First-principles data

Calculations on TbMg3 (Fm-3m) with r2SCAN yield a nearest-neighbour Mg–Mg distance of 3.16 Å and a d_NN(Tb–Mg) of 3.16 Å.
With r2SCAN, we obtain for Hf4AlC2Bi (P-6m2) a d_NN(Hf–C) of 2.27 Å, a d_NN(Hf–Al) of 3.00 Å and a d_NN(Hf–Bi) of 3.10 Å.
Calculations on orthorhombic silver tantalate with r2SCAN yield a d_NN(Ta–O) of 1.99 Å and a d_NN(Ag–O) of 2.44 Å.
Calculations on Ba2Au3ZnBi4 (P-4m2) with r²SCAN+rVV10 yield a d_NN(Au–Bi) of 2.77 Å, a d_NN(Zn–Bi) of 2.87 Å and a d_NN(Ba–Au) of 3.67 Å.
Calculations on monoclinic CsBiCuCl6 (C2, monoclinic) with r²SCAN+rVV10 yield a d_NN(Cu–Cl) of 2.28 Å, a d_NN(Bi–Cl) of 2.63 Å and a d_NN(Cs–Cl) of 3.39 Å.
Calculations on trigonal Nb3SeI3Br4 (P3m1, trigonal) with r²SCAN+rVV10 yield a d_NN(Nb–Se) of 2.52 Å, a d_NN(Nb–Br) of 2.57 Å and a d_NN(Nb–I) of 2.88 Å.
With r²SCAN+rVV10, we obtain for Cs2Rb3InBr6 (C2/m) a d_NN(Rb–Br) of 3.37 Å, a d_NN(In–Br) of 3.38 Å and a d_NN(Cs–Br) of 3.52 Å.
With r2SCAN, we obtain for K2YPuO4 (P2/m) a d_NN(Y–O) of 2.31 Å, a d_NN(Pu–O) of 2.37 Å and a d_NN(K–O) of 2.78 Å.